[SCAN] CsSbH in C2/m (remark: doubtful: it includes the strain energy of another functional's geometry): enthalpy of formation = -0.30 eV/atom